r2SCAN+rVV10 gives In2Se3-tet on Mo0.25W0.75Te2 an interlayer adhesion energy of 14.50 meV/Å², a separation between the two sheets of 3.678 Å and a dipole-induced potential step at the interface of 0.043 eV.
r2SCAN+rVV10 predicts that F-43m ZnSe(110) on Cm AlGa3N4(010) [wurtzite (11-20)] has a W_sep of 0.78 J m-2, a shortest interatomic distance across the interface of 1.96 Å and an interfacial dipole shift of 0.20 eV.